DFT results

compound & symmetry & system & method & surface energy γ [J/m²] \\
\hline
orthorhombic NbW$_2$B(111) & No. 63 & - & r2SCAN & 3.37 \\
Cs3Zn3As2P & Cmcm & (112) surface & r2SCAN & 0.35 \\
monoclinic AgSc$_{31}$Se$_{32}$S$_{16}$(131) & No. 12 & - & r2SCAN & 0.52 \\
hexagonal CoNi$_2$(10$\bar{1}$1) & No. 194 & - & r2SCAN & 2.38 \\
tetragonal Cu$_3$SbSe$_4$(001) & No. 121 & - & r²SCAN+rVV10 & 0.51 \\
cubic VFeSb(331) & - & - & r²SCAN+rVV10 & 1.89 \\
monoclinic AgInZrF$_8$(100) & No. 15 & - & r2SCAN & 0.33 \\
rhombohedral (XeF$_2$)(TeF$_6$) & No. 148 & (10$\bar{1}$1) surface & r²SCAN+rVV10 & 0.09 \\
cubic Ba$_2$ZnTaO$_6$(111) & No. 225 & - & r2SCAN & 0.93 \\
monoclinic Ag$_{24}$RuSb$_7$O$_{32}$(100) & No. 5 & - & r2SCAN & 0.93 \\
hexagonal SrInGe$_4$N$_7$(11$\bar{2}$0) & No. 186 & - & r2SCAN & 1.67 \\
tetragonal BaSrTiO$_4$(001) & No. 129 & - & r2SCAN & 0.41 \\
monoclinic Cs$_{15}$AgPd$_8$I$_{16}$Cl$_{32}$(100) & No. 5 & - & r2SCAN & 0.17 \\
Os2Ga5Si & Pnnm & (100) surface & r2SCAN & 1.13 \\
orthorhombic CuZn$_2$Al(110) & No. 25 & - & r2SCAN & 0.86 \\
triclinic Li$_2$Mg$_2$Hg$_3$Al$_2$S$_9$(101) & No. 1 & - & r²SCAN+rVV10 & 0.65 \\